Calculated properties

* orthorhombic Hf2VC3 (No. 71): PBE (remark: doubtful: it includes the strain energy of another functional's geometry) energy of mixing from HfC and VC in the Fm-3m structure 113.3 meV/atom